First-principles data

MS-PBEl gives Ba2CaB2S6 (#12) (remark: doubtful: it includes the strain energy of another functional's geometry) a ΔE_f of -1.45 eV/atom.
r2SCAN meta-GGA predicts that a (100) surface slab of SrO2 (about 10 Å thick, with sulfur in place of the outermost oxygen) has an electron affinity (EA) of 3.27 eV.
rVV10 predicts that a Ge_Ti center in 1T-TiTe2 (1 in every 9 substituted) has a density of electronic states g(E) within roughly 0.4 eV on either side of the Fermi level of 0.526 states/eV per atom.
HSE06 hybrid DFT predicts that a (100)-oriented surface of TaNb5W2 (#139) (film 11.4 angstroms in thickness) has a density of electronic states g(E) within roughly 0.2 eV on either side of the Fermi level of 0.780 states/eV per atom.
r2SCAN+SOC gives Zn substituting for Cd (site 3 of 3) in Cd3AsI3 (Pm) (1 in 12) (remark: doubtful: it includes the strain energy of another functional's geometry) an energy of substitution of -0.03 eV.
PET-OMat-S (machine-learned potential) predicts that a (010)-oriented surface of Y3RhNi (#11) (film 5.9 angstroms in thickness) has a specific surface energy of 0.99 J/m2.
PET-OMAD-S (machine-learned potential) gives CaB2C2 (#140) a cell volume per atom of 10.3 Å3/atom.
HSE06 hybrid DFT gives an Al_Zn center (site 3 of 3) in Be2Cd2Zn3S7 (#8) (1 in every 6 substituted) a theoretical largest eigenvalue gap in the neighborhood of the Fermi level of 2.890 eV and a theoretical energy gap between occupied and unoccupied states of 0.000 eV.
DFT (PBEsol) predicts that ZrTa2Si2 (#127) has a min. optical phonon freq. at Γ (imag. as negative) of 101.7 1/cm.
r2SCAN+rVV10 gives a Va_Rh× center in Cr2RhN (#187) (36-atom supercell) a density of electronic states g(E) within roughly 0.4 eV on either side of the Fermi level of 0.915 states/eV per atom.
DFT (PBEsol) gives a (100)-oriented surface of GaAl2As3 (#31) (film 4.0 angstroms in thickness) an electron affinity (EA) of 3.79 eV.
PBEsol+D3(BJ) predicts that a freestanding sheet of La2GeI2 (#166) (3-layer-thick film) has an electron affinity (EA) of 4.59 eV.
DFT (PBEsol) gives a Hf_Sc center (site 1 of 3) in Sc3In3AlN7 (#160) (1 in every 9 substituted) a theoretical largest eigenvalue gap in the neighborhood of the Fermi level of 0.942 eV and a theoretical energy gap between occupied and unoccupied states of 0.000 eV.
r2SCAN+rVV10 gives Rh5NiAl4 (P4/mmm) (remark: doubtful: it includes the strain energy of another functional's geometry) a ΔE_f of -0.92 eV/atom.
HSE06 hybrid DFT predicts that an Ag_Ni center in Ti3NiGe2Si2 (#6) (1 in every 4 substituted) has a density of electronic states g(E) within roughly 0.4 eV on either side of the Fermi level of 0.366 states/eV per atom.
HSE06 hybrid DFT predicts that a neutral Zn vacancy (site 5 of 6) in ScNi2Zn10 (P-1) (26-atom cell) has a density of electronic states g(E) within roughly 0.4 eV on either side of the Fermi level of 0.324 states/eV per atom.
HSE06 hybrid DFT gives a freestanding sheet of CoSb2O3Br2 (#2) (2-layer-thick film) (remark: not the ground state) a magnetization M of 0.38 Bohr magnetons per atom.
DFT (PBEsol) gives a Va_S× center in RbEuS2O8 (#15) (pure-element reservoirs, 48-atom supercell) a defect formation enthalpy ΔH_f of 9.33 eV.
WC predicts that a (111) surface slab of Ti3Ga (about 9 Å thick, with zinc in place of the outermost gallium) has a magnetization M of 0.09 Bohr magnetons per atom.
r2SCAN+D3(BJ)-ATM gives a Va_As× center in KAsS3 (#4) (30-atom supercell) a total magnetic moment per cell of 1 μB and a largest single-site spin moment (m_max) of 0.253 μB.
DFT (PBEsol) gives a neutral S vacancy (next to 2 Mo and 1 W) in a sheet of ZrWMoS6 (27-atom cell, from the pure elements) a defect formation enthalpy ΔH_f of 2.98 eV.
N12 predicts that a (010)-oriented surface of NbVO5 (#11) (film 9.2 angstroms in thickness) (remark: doubtful: it includes the strain energy of another functional's geometry) has a specific surface energy of 0.64 J/m2.
BEEF-vdW predicts that a C_i× center in SrAu2Ga2 (#129) (pure-element reservoirs, 30-atom supercell) (remark: doubtful: it includes the strain energy of another functional's geometry) has a defect formation enthalpy ΔH_f of 3.11 eV.
rVV10 predicts that a neutral In-on-Ga antisite (next to 1 Ga and 3 Se) in In3Ga5Te4Se4 (Pm) (32-atom cell, from the pure elements) has a defect formation enthalpy ΔH_f of 0.08 eV.